Formula; Space group; System; Method; Remark; Result
HgZn2S3; Cmc21; -; HSE06; -; net magnetic moment μ 0.0 μ_B/atom
YPdGa; Pnma; -; r²SCAN; -; "spectral width of the hyperbolic region 0.00 eV; chroma C* 12; CIELAB lightness 77; red–green coordinate a* 5; CIELAB b* 12; lowest of the three principal plasma energies 3.07 eV"
Mg3Pd2AgIn3; P-62m; -; GGA-PBE; -; V/N 20 Å3/atom
AgLi2Cl3; P-3m1; -; r²SCAN; -; magnitude of negative relative to positive mode contributions to the thermal expansion coefficient at 300 K (r2SCAN) 1 %
molybdenum tetraboride (MoB4); R-3m; -; r2SCAN with the coupling to phonons; -; electronic specific heat coefficient γ calculated with r2SCAN 2.49 mJ/(mol K²)
SrSb2SeF; C2/m; -; r2SCAN+rVV10; -; "D_calc 5.64 g/cm³; N(EF) 0.019 per eV per atom"
Mo2NaS4; Pnnm; -; r²SCAN; -; V/N 19 Å3/atom
γ-titanium monohydride; P42/mmc; -; r²SCAN; -; "D_calc 4.10 g/cm³; decomposition energy ΔEd (compound minus competing phases) -9 meV atom⁻¹; E_coh 3.92 eV per atom; N(EF) 0.43 per eV per atom"
ULi4O5; I4/m; -; r2SCAN+rVV10; -; "D_calc 5.86 g/cm³; decomposition energy ΔEd (compound minus competing phases) -33 meV atom⁻¹; E_coh 5.41 eV per atom"
barium imide (BaNH); Pnma; -; r2SCAN+rVV10; -; V/N 17 Å3/atom
double perovskite AlNaK2H6; -; -; HSE06; -; V/N 13 Å3/atom
LuGeF7; P21/c; -; r²SCAN; -; static εr 7
AgKTe; P63/mmc; -; r2SCAN+rVV10; -; V/N 31 Å3/atom
InLaLi2; Fm-3m; -; r²SCAN; -; V/N 23 Å3/atom
SrBe2N2; I4/mcm; -; r2SCAN+rVV10; -; formation energy from the elements -1.3 eV per atom
Ba2MgMoO6; Fm-3m; gap: G0W0, wavelength: 589, thickness: 500; r2SCAN with independent particles and G0W0's gap, where absorption reaches 1 per μm; by direct transitions alone, 0.31 eV above the indirect gap; photon energy at which the absorption coefficient reaches 1 μm⁻¹ 4.10 eV